Computed values

- transition state in the aqueous oxidation of the Ge-H bond of GeH2(SiH3)-H (a cluster model of SiGe) by ClO⁻, 3 further explicit waters, etchant at 1 mol/L, one-step oxidation; at this point: Ge-O forms, H-O forms, Ge-H breaks and O-Cl breaks: B3LYP-D4/C-PCM Ge-H distance (bond to the leaving group) 1.658 Å, magnitude of the imaginary frequency 628 cm-1, Ge-O distance (forming bond) 2.921 Å, angle between the forming bond and the bond to the leaving group 6 degrees
- protonolysis reaction GeH4(g) + HN(CH3)2(g) → GeH3N(CH3)2(g) + H2(g): ωB97X-D3(BJ) Ge-H distance (reacting bond in the first reactant) 1.53 Å, Ge-H Mayer bond order (reacting bond in the first reactant) 0.96, Hirshfeld charge on the Ge in the first reactant 0.24 e, H-N distance (reacting bond in the second reactant) 1.01 Å, H-N Mayer bond order (reacting bond in the second reactant) 0.98
- transition structure for formation of GeH3I and SiH3I via gas-phase ligand exchange of GeH4 with SiH2I2, on the singlet potential energy surface: ωB97X-D3(BJ) Ge-H distance (breaking bond) 1.75 Å, Ge-H Mayer bond order (breaking bond) 0.36, Si-I distance (breaking bond) 2.83 Å, Si-I Mayer bond order (breaking bond) 0.57, Ge-I distance (forming bond) 3.00 Å, Ge-I Mayer bond order (forming bond) 0.44
- transition state in the aqueous oxidation of the Ge-H bond of GeH3-H by H2O2 with F⁻, 3 further explicit waters, etchant at 1 mol/L, its parts already together, one-step oxidation; at this point: Ge-O forms, H-O forms, Ge-H breaks, O-O breaks and H transfer: B3LYP-D4/C-PCM Ge-H distance (bond to the leaving group) 1.594 Å, magnitude of the imaginary frequency 708 cm-1, Ge-O distance (forming bond) 2.838 Å, angle between the forming bond and the bond to the leaving group 21 degrees